DFT results

In5Se5Cl (space group P21/m)
functional: r²SCAN+rVV10
EFG Vzz (Cl): -5.38 ×10²¹ V/m²
Cl quadrupolar asymmetry parameter ηQ: 0.44
magnitude of the Cl quadrupole coupling constant: 10.6 MHz
frequency of the uppermost Cl NQR line: 5.47 MHz

Ag4Ca4Sr3 (space group Immm)
functional: r²SCAN
lightness (L*): 87
a* coordinate in CIELAB color space: 1
b* value: 9
C*: 9